Computed values

compound	symmetry	system	method	remark	result
Ag2Pd3Se4	P2_1/c	temperature: 300	DFT-r2SCAN	without scattering by electrons	maximum directional lattice thermal conductivity at room temperature from the Boltzmann transport equation with r2SCAN 1.42 W/m-K; isotopically pure average lattice thermal conductivity at room temperature (r2SCAN, BTE) 1.22 W/m-K; κph,a (300 K, r2SCAN BTE) 1.23 W/m-K; r2SCAN lattice thermal conductivity κL in the b direction at room temperature from the phonon Boltzmann equation 1.09 W/m-K; r2SCAN BTE lattice thermal conductivity along c at room temperature 1.42 W/m-K
Ga3InSe4	Pnma	temperature: 300	r2SCAN+rVV10	-	maximum directional lattice thermal conductivity at room temperature from the Boltzmann transport equation with r2SCAN 10.20 W/m-K; isotopically pure average lattice thermal conductivity at room temperature (r2SCAN, BTE) 5.23 W/m-K; 4-phonon to total scattering rate ratio for heat-carrying modes (phonon BTE, r2SCAN, 300 K) 8.0 %; phonon MFP at 50% of cumulative κL at room temperature from the Boltzmann transport equation with r2SCAN 69.0 nm; κph,a (300 K, r2SCAN BTE) 2.61 W/m-K; r2SCAN lattice thermal conductivity κL in the b direction at room temperature from the phonon Boltzmann equation 10.20 W/m-K
CdO3Zn2	Cc	-	DFT-r2SCAN	-	maximum directional lattice thermal conductivity at room temperature from the Boltzmann transport equation with r2SCAN 11.02 W/m-K
CaLa2Al2O7	I4/mmm	temperature: 300	DFT-r2SCAN	-	maximum directional lattice thermal conductivity at room temperature from the Boltzmann transport equation with r2SCAN 5.90 W/m-K; isotopically pure average lattice thermal conductivity at room temperature (r2SCAN, BTE) 5.25 W/m-K; 4-phonon to total scattering rate ratio for heat-carrying modes (phonon BTE, r2SCAN, 300 K) 18.8 %; phonon MFP at 50% of cumulative κL at room temperature from the Boltzmann transport equation with r2SCAN 3.3 nm; κph,a (300 K, r2SCAN BTE) 5.90 W/m-K; r2SCAN lattice thermal conductivity κL in the b direction at room temperature from the phonon Boltzmann equation 5.90 W/m-K